Calculated properties

Crystal  Symmetry  Functional  Result
barium manganese tetrafluoride  Cmc21  optB86b-vdW  bulk modulus 55 GPa
Dy4GaSbS9  Aea2  HSEsol  formation energy -1.78 eV per atom